clean Cu(110), reaction MoO2Cl2 → MoO2Cl* + Cl* at a full inhibitor layer of (dimethylamino)trimethylsilane (bound by SiMe3(NMe2) → SiC5H14N* + ½ H2; 1.9 per nm²), less one molecule per cell,, lateral cell area: 1.08 nm² by r²SCAN+rVV10 (remark: not checked against measurements) => reaction energy with the products still adsorbed, referenced to the separated reactants -3.25 eV
amorphous HfO2 with 6.7 OH per 100 Å² of surface, reaction MoCl5 → MoCl4* + Cl* at a full inhibitor layer of bis(dimethylamino)dimethylsilane (bound by SiMe2(NMe2)2 + H* → SiC4H12N* + C2H7N; 1.7 per nm²), less one molecule per cell,, lateral cell area: 1.19 nm² by rev-vdW-DF2//r²SCAN+rVV10 (remark: not checked against measurements; in the adsorbed product the ligand only bridges to the surface; one patch of a glass that a learned potential made) => reaction energy with the products still adsorbed, referenced to the separated reactants -1.80 eV
pristine (100) surface of TiN, reaction C12H28NSi* → CH3* + C11H25NSi* at a full inhibitor layer of (dimethylamino)dimethyl(octyl)silane (bound by SiMe2(nOct)(NMe2) → SiC12H28N* + ½ H2; 1.1 per nm²), lateral cell area: 1.78 nm² by RPBE//r²SCAN+rVV10 (remark: r2SCAN+rVV10 missed its lab check on layers' densities and losses; the products may lie far above their lowest places) => E_rxn, adsorbed final state 2.20 eV
amorphous SiO2 with 4.1 OH per 100 Å² of surface, reaction O-H* + Mo(MeCp)(CO)2(NO) → O-Mo(CO)2(NO)* + MeCpH (Mo(MeCp)(CO)2(NO) = dicarbonyl(methylcyclopentadienyl)(nitrosyl)molybdenum) at a full inhibitor layer of bis(dimethylamino)dimethylsilane (bound by SiMe2(NMe2)2 + H* → SiC4H12N* + C2H7N; 2.1 per nm²), less one molecule per cell,, lateral cell area: 1.45 nm² by HSE06-D3(BJ)//r²SCAN+rVV10 (remark: not checked against measurements; one patch of a glass that a learned potential made; the reference layer relaxed to a lower form; the slab has a lower form) => reaction energy with the products still adsorbed, referenced to the separated reactants 0.17 eV, net reaction energy with reactants and products at infinite separation 1.27 eV
clean W(110), reaction MoF6 → MoF5* + F* at a full inhibitor layer of butanethiol (bound by BuSH → C4H9S* + ½ H2; 6.1 per nm²), less one molecule per cell,, lateral cell area: 1.48 nm² by rev-vdW-DF2//r²SCAN+rVV10 (remark: not checked against measurements; the inhibitors move aside, over an unknown barrier; the reference layer relaxed to a lower form) => reaction energy with the products still adsorbed, referenced to the separated reactants -3.22 eV
(0001)-oriented β-Si3N4 surface functionalized with chlorine at 6.0 atoms/nm² and NH at 6.0 groups/nm², reaction MoF6 → MoF5(Cl)* + F* (in which the surface's Si-Cl bond parts, with what it took from the surface in brackets), lateral cell area: 1.50 nm² by HSE06-D3(BJ)//r²SCAN+rVV10 with a ωB97M-V cluster correction (remark: not checked against measurements; a product has no bond to the surface, and might desorb) => reaction energy with the products still adsorbed, referenced to the separated reactants -0.61 eV
clean Ru(0001), reaction Cu(hfac)2 → Cu(hfac)* + hfac* (Cu(hfac)2 = bis(hexafluoroacetylacetonato)copper) at a full inhibitor layer of aniline (bound by aniline → C6H6N* + ½ H2; 1.9 per nm²), lateral cell area: 1.57 nm² by r²SCAN+rVV10 (remark: not checked against measurements) => reaction energy with the products still adsorbed, referenced to the separated reactants -3.19 eV
bare Mo(110), reaction MoO2Cl2 → MoO2Cl* + Cl* at a full inhibitor layer of phenylphosphonic acid (bound by PhPO3H2 → PC6H6O3* + ½ H2; 2.0 per nm²), less one molecule per cell,, 1.54 nm² cell by optB88-vdW//r²SCAN+rVV10 (remark: not checked against measurements) => reaction energy with the products still adsorbed, referenced to the separated reactants -4.79 eV
bare WC(0001), W-terminated, reaction C4H12NSi* → CH3* + C3H9NSi* at a full inhibitor layer of (dimethylamino)trimethylsilane (bound by SiMe3(NMe2) → SiC4H12N* + CH3*; 1.1 per nm²), lateral cell area: 0.88 nm² by rev-vdW-DF2//r²SCAN+rVV10 (remark: r2SCAN+rVV10 missed its lab check on layers' densities and losses; the products may lie far above their lowest places) => E_rxn, adsorbed final state -0.11 eV
amorphous MoO3 with 4.1 OH/nm² (model of the native oxide on Mo), reaction O-H* + Ru(EtCp)2 → O-Ru(EtCp)* + EtCpH (Ru(EtCp)2 = bis(ethylcyclopentadienyl)ruthenium) at a full inhibitor layer of (dimethylamino)trimethylsilane (bound by SiMe3(NMe2) + H* → SiC3H9* + C2H7N; 2.7 per nm²), less one molecule per cell,, lateral cell area: 1.46 nm² by rev-vdW-DF2//r²SCAN+rVV10 (remark: not checked against measurements; one patch of a glass that a learned potential made) => reaction energy with the products still adsorbed, referenced to the separated reactants 0.00 eV, net reaction energy with reactants and products at infinite separation 1.47 eV